compound, space group, system, theory, remark, "ΔE_b for electron capture, q = 0 (classical, from potential energy curves along the configuration coordinate) [eV]", "E_b (Marcus), electron capture, q = 0 [eV]"
monoclinic HfO2, P21/c, "F on O's site next to interstitial H, on the O site with 3 Hf neighbours at a mean 2.08 Å, net spin 0 μB at charge 0 and 1 μB at charge -1", HISS, "one charge is never the lowest (negative U); from an extrapolated curve; such barriers missed their lab check, and real ones can be far lower", 0.17, 0.19